Simulation summary

[r²SCAN+rVV10] face-centered cubic silver(100) on monoclinic V2Se9(110) (remark: this method failed a lab check: work of separation): work of interfacial separation = 1.05 J m-2
[r²SCAN+rVV10] ε-Cu15Si4(110) on trigonal zirconium disulfide (0001) (remark: this method failed a lab check: work of separation): work of interfacial separation = 1.13 J m-2